compound  space group  method  shear sound speed (polycrystalline) [km/s]  elastic Debye temperature θD [K]
Ba3HfZr2P6  C2/m  r2SCAN meta-GGA  2.985  337.7
W2Ru4IrPt  Amm2  MACE-MPA-0 (machine-learned potential)  3.300  448.2
Sc6FeCoAg4  Amm2  SevenNet-0 (machine-learned potential)  1.587  201.7
La4Co3NiO10  P-1  MACE-MPA-0 (machine-learned potential)  2.327  327.0
ZrTaPtGe2  Cm  DFT (PBEsol)  2.064  270.1
Mo4Pd3Pt5  C2  EAM (force field)  1.488  201.8
Pd4Pt4In  I4/mmm  DFT (PBEsol)  2.057  278.7
Zr3TiNi4In2Sb2  C2  PET-OMat-S (machine-learned potential)  2.979  370.3
InHfZr4N4  Cm  PET-MAD-S 1.6 (machine-learned potential)  3.021  408.5
Fe5MnCoNi5  Cm  MEAM (force field)  2.872  424.5
Mn4NiAuN2  P-6m2  DFT (PBEsol)  3.068  464.2
AgAs2  P21/c  DFT (PBEsol)  1.824  217.2